First-principles data

TiTaIn$_2$ (110) surface (P4/mmm), film thickness 6.2 Å by PBEsol -> work function φ 4.21 eV
Y$_4$PtAu$_3$ (Pmm2), neutral vacancy on the yttrium sublattice (next to 5 Au and 2 Pt), supercell of 32 atoms by GAM -> DOS near E$_F$ (about ±0.4 eV) 0.718 states/eV per atom
Hf$_2$TiC$_2$ (010) surface (C2/m), film thickness 9.2 Å by PBEsol -> surface energy γ 1.93 J/m²
tetragonal perovskite SrRuO$_3$ (I4/mcm) by LDA -> DOS near E$_F$ (about ±0.4 eV) 0.644 states/eV per atom, spin polarisation of the electronic states near the Fermi level -10.31 %, largest local magnetic moment (spin contribution) 0.980 μ_B; vs measured: SrRuO3 (perovskite, Pnma): ordered moment = 1.4 μB (for Ru, neutron diffraction)
Pd$_2$Cu$_{13}$ (P$\bar{1}$), neutral vacancy on the copper sublattice (site 4 of 7), supercell of 30 atoms by r²SCAN -> DOS near E$_F$ (about ±0.4 eV) 0.304 states/eV per atom
Pb3Ga3Ge2SbO14 (P321), Cu substituting for Pb, 1 in 6 by LDA -> cell spin magnetic moment 1 μ_B, largest local magnetic moment (spin contribution) 0.585 μ_B
Ir2InGa (P4/mmm) by HSE12s+SOC -> calculated electronic band gap 0.00 eV
LaY$_3$AgAu (I4/mmm) by MACE-MPA-0 (machine-learned potential) -> arithmetic mean of the Voigt and Reuss shear moduli 24.95 GPa, E$_{VRH}$ 63.71 GPa, maximum zone-centre vibrational frequency of the computational cell 122.7 1/cm, mixing energy relative to LaY$_3$Ag$_2$ and LaY$_3$Au$_2$ in the P4/mmm structure 0.103 meV per atom, VRH Poisson's ratio 0.277, longitudinal wave velocity of the polycrystalline aggregate 3.363 km s⁻¹
Y2OS2 (P21/c), (001) surface, 13.4 Å film by HSE06 -> average distance from each atom to its closest neighbor 2.397 Å, slab thickness d between the centres of the outermost atoms 13.05 Å, smallest interatomic separation 2.146 Å
LaAgSb$_2$ (P4/nmm) by r²SCAN -> mean atomic volume 26.8 A^3/atom
FeCo$_4$ (P$\bar{3}$m1) by EAM (force field) -> bulk modulus B$_0$ 175 GPa
CaPt2GaSi (Cmme), Zn substituting for Pt (5-fold site), 1 in 12 by HSE06 (remark: doubtful: the cells may differ in a second way, such as a distortion that only some of them made, so their differences needn't come from the stated change) -> DOS near E$_F$ (about ±0.4 eV) 0.335 states/eV per atom
Cr5Te6Se2 (C2/m), neutral Te-on-Cr antisite (next to 2 Se and 4 Te), 26-atom cell by r²SCAN -> mean outward relaxation of the nearest neighbours around the defect 0.177 Å, maximum host-atom displacement 0.204 Å
VFe$_2$Sn$_3$ (Cmmm) by PET-OMat-S (machine-learned potential) -> mean atomic volume 18.8 A^3/atom
NbRu$_3$Co$_2$Al$_4$ (P4mm) by r²SCAN+rVV10 -> DOS near E$_F$ (about ±0.4 eV) 0.553 states/eV per atom
Cd3HgS2Se2 (R3m), (11-20) surface, 4.2 Å film by PBEsol -> surface energy γ 0.27 J/m²